First-principles data

At the DFT (PBEsol) level, Mg2Hg4SeS5 in Cm (remark: doubtful: it relaxed to a cell whose proportions differ from the given one's by over 8%) shows a bulk modulus of 57 GPa. At the PET-OMat-S (machine-learned potential) level, the V-Cu-Al compound V2CuAl in P4/mmm, tetragonal shows a bulk modulus of 151 GPa.